Simulation summary

- InGaZnO4 (amorphous, low density, 5.24 g/cm³), Zn atom (bonded to 5 O; 2.67 Å from the defect) at interstitial H (charge -1; as H on metal; nearest metals In at 1.8 Å, Zn at 2.7 Å, Zn at 2.7 Å, Ga at 2.9 Å and Ga at 3.3 Å): r2SCAN (remark: such values missed their lab check; a learned potential made the glass; usually not the lowest form at this charge) ⁶⁷Zn NMR quadrupolar coupling parameter C_Q 12.7 MHz, η_Q 0.21